InB2As3 (Imm2, #44) / PBEsol / N(E) within ~0.2 eV of EF 0.054 states/eV per atom
BaCu2 (P6/mmm, #191) / r2SCAN / N(E) within ~0.2 eV of EF 0.422 states/eV per atom / mean Fermi velocity ⟨vF⟩ 5.340 10⁵ m/s
VAu3Cu2 (P4/mmm, #123), lattice fixed to that of VPd3Cu2 / LDA / N(E) within ~0.2 eV of EF 0.583 states/eV per atom
SrYAl4 (I-4m2, #119) / HSE06 / N(E) within ~0.2 eV of EF 0.536 states/eV per atom
IrNi2MgB (P4/mmm, #123) / r2SCAN / N(E) within ~0.2 eV of EF 0.170 states/eV per atom
kotulskite (PdTe) (P6_3/mmc, #194), -2.25% [0001] uniaxial strain / PBEsol / N(E) within ~0.2 eV of EF 0.513 states/eV per atom / mean Fermi velocity ⟨vF⟩ 5.939 10⁵ m/s / energy difference ΔE with respect to the unstrained lattice 4.196 meV/atom / uniaxial stress (+ tensile, − compressive) -2.937 GPa
ScAgPtZn (F-43m, #216) / LAK / N(E) within ~0.2 eV of EF 0.503 states/eV per atom / mean Fermi velocity ⟨vF⟩ 6.513 10⁵ m/s
Al8Si (I4/mmm, #139) / AM05 / N(E) within ~0.2 eV of EF 0.406 states/eV per atom
Nb3W5 (I-4m2, #119) / r2SCAN+SOC / N(E) within ~0.2 eV of EF 0.431 states/eV per atom
VPt (Pm-3m) / PBEsol / N(E) within ~0.2 eV of EF 1.663 states/eV per atom / mean Fermi velocity ⟨vF⟩ 3.203 10⁵ m/s / degree of spin polarisation around EF 48.35 % / maximum local spin moment 1.592 μB / relative energy E_rel (reference: Pmma structure) 386.2 meV/atom
In3SbTe2 (P-3m1) / optB86b-vdW / N(E) within ~0.2 eV of EF 0.316 states/eV per atom
Pd5Ge (C2/m, #12) / BLYP / N(E) within ~0.2 eV of EF 0.657 states/eV per atom
Zr2Mo2CN3 (Cmmm, #65) / PBEsol+SOC / N(E) within ~0.2 eV of EF 0.508 states/eV per atom
ZnNi2In (P6_3/mmc, #194) / PBEsol / N(E) within ~0.2 eV of EF 0.561 states/eV per atom / Hill shear modulus 57.11 GPa / Hill-averaged Young's modulus 150.8 GPa / stiffness matrix element C11 223.1 GPa / stiffness matrix element C12 108.6 GPa / stiffness matrix element C13 92.77 GPa
HfRhNiSn (F-43m, #216) / r2SCAN / N(E) within ~0.2 eV of EF 0.630 states/eV per atom / mean Fermi velocity ⟨vF⟩ 3.649 10⁵ m/s / Hill shear modulus 37.62 GPa / Hill-averaged Young's modulus 105.6 GPa / stiffness matrix element C11 201.6 GPa / stiffness matrix element C12 170.8 GPa
V3PtN (Pm-3m, #221) / r2SCAN / N(E) within ~0.2 eV of EF 0.875 states/eV per atom / polarization-averaged intraband plasma energy 4.613 eV / ρ0λ averaged over transport directions 7.744 10⁻¹⁶ Ω m²